Pm6ReO12 (R-3) by r2SCAN meta-GGA (remark: 4f levels left out) => calculated smallest direct band-gap energy E$_g$,dir 0.47 eV, calculated band gap including spin-orbit coupling 0.39 eV
Mg(O2)F2 (C2/m) by r²SCAN+rVV10 => calculated smallest direct band-gap energy E$_g$,dir 2.80 eV